DFT results

formula; symmetry; case; method; remark; top optical phonon [cm-1]; observed
zinc-blende AlP; F-43m; +2.25% biaxial strain in the (001) plane; GGA-PBE; without LO-TO splitting; 418; unstrained AlP (F-43m): zone-centre TO phonon = 13.2 THz